Computed values

Ru6Ta3Mo3Ni4 in Fmm2 by r2SCAN+rVV10 => DOS within ~0.4 eV of E$_F$ 0.878 states/eV per atom